DFT results

At the r2SCAN meta-GGA level, CuInSTe (I212121) shows a lowest optical phonon at the zone centre (negative if imaginary) of 58.00 cm⁻¹. According to PET-MAD-S 1.6 (machine-learned potential), TaTi$_{5}$C$_{3}$ (#146) has a lowest optical phonon at the zone centre (negative if imaginary) of 173.3 cm⁻¹. At the DFT (PBEsol) level, FrKI$_{2}$ (#166) (ε$_{biax}$ = +1.5% in the (0001) plane) (remark: without LO-TO splitting) shows a highest zone-center phonon frequency of 99 cm-1. According to DFT (PBEsol), Mg3Zn4Te7 (R3m) has a formation energy of -0.57 eV/atom. According to r2SCAN meta-GGA, D03 Mg$_{3}$Nd (remark: without LO-TO splitting) has a highest zone-center phonon frequency of 222 cm-1. At the DFT (PBEsol) level, RhAuAg$_{4}$ (#47) shows a bulk modulus of 147 GPa. According to r2SCAN+SOC, Pt$_{3}$Ag (#65) has a formation energy of -0.02 eV/atom. According to DFT-LDA, Pd$_{5}$Pt (#123) has a density of states within about 0.2 eV of the Fermi level of 2.107 states/eV per atom. At the HSE12s level, WBiO$_{4}$ (#30) shows a volume of 14.7 Å³/atom. At the rVV10 level, 1T-platinum disulfide (ε$_{biax}$ = +1.5% in the (10$\bar{1}$0) plane) shows an energy relative to the unstrained cell of 2.977 meV/atom and a mean in-plane stress, positive in tension of 1.633 GPa. At the DFT (PBEsol) level, TiZrNb2Si2 (I4mm) shows a lowest optical phonon at the zone centre (negative if imaginary) of 136.1 cm⁻¹. At the PET-OMAD-S (machine-learned potential) level, Cu₃AuN (Pm-3m) shows a lowest optical phonon at the zone centre (negative if imaginary) of 113.7 cm⁻¹.